Calculated properties

formation of the Zn(NC4H8)⁺/Cl⁻ ion pair in electron collisions with free ZnCl(NC4H8) molecules, ligand: pyrrolidino
functional: r2SCAN-D4//ωB97X-D3(BJ)
remark: not checked against measurements
thermochemical onset at 0 K: 7.85 eV

dissociative (e,2e) ionization of gas-phase Ru(CO)(PH3) to CO⁺ and neutral Ru(PH3)
functional: PBE0-D3(BJ)//ωB97X-D3(BJ)
remark: not checked against measurements; a ground state's spin is unsure; a species has a lower, rearranged form
thermochemical onset at 0 K: 16.36 eV

reaction CF2Br2(g) + e⁻ → CF2Br(g) + Br⁻(g)
functional: CCSD(T)//ωB97X-D3(BJ)
remark: not checked against measurements
thermochemical onset at 0 K: -0.54 eV

appearance of F⁺ from gaseous CuHF under electron impact (co-products: CuH + 2 e⁻)
functional: B2GP-PLYP-D3(BJ)//ωB97X-D3(BJ)
remark: not checked against measurements
thermochemical onset at 0 K: 20.20 eV

Fe(CO)2⁺ + CO + 2e⁻ channel in electron ionization of gas-phase Fe(CO)3
functional: B2GP-PLYP-D3(BJ)//ωB97X-D3(BJ)
remark: not checked against measurements; spin-contaminated
thermochemical onset at 0 K: 8.17 eV

gas-phase dissociative ionization e⁻ + AuMe(N2) → AuMe⁺ + N2 + 2 e⁻
functional: ωB97M-V//ωB97X-D3(BJ)
remark: not checked against measurements
thermochemical onset at 0 K: 9.80 eV

the gas-phase dissociative ionization e⁻ + SiCl3(NMe2) → SiCl2(NMe2)⁺ + Cl + 2 e⁻
functional: PBE0-D3(BJ)//ωB97X-D3(BJ)
remark: not checked against measurements
thermochemical onset at 0 K: 11.34 eV

the gas-phase dissociative ionization e⁻ + GeF(OH) → Ge(OH)⁺ + F + 2 e⁻
functional: PBE0-D3(BJ)//ωB97X-D3(BJ)
remark: not checked against measurements
thermochemical onset at 0 K: 12.44 eV

reaction TaClBr4(g) + e⁻ → TaBr4(g) + Cl⁻(g)
functional: ωB97M-V//ωB97X-D3(BJ)
remark: not checked against measurements
thermochemical onset at 0 K: -0.19 eV

the gas-phase ion-pair formation e⁻ + SiClBr2 → SiBr2⁺ + Cl⁻ + e⁻
functional: r2SCAN-D4//ωB97X-D3(BJ)
remark: not checked against measurements
thermochemical onset at 0 K: 8.56 eV

gas-phase dissociative ionization e⁻ + BCl2(SMe) → BCl2⁺ + SMe + 2 e⁻
functional: CCSD(T)//ωB97X-D3(BJ)
remark: not checked against measurements
thermochemical onset at 0 K: 11.78 eV

dissociative attachment of a free electron to TiOBr2 (gas phase, products TiOBr⁻ and Br)
functional: ωB97M-V//ωB97X-D3(BJ)
remark: not checked against measurements
thermochemical onset at 0 K: 2.13 eV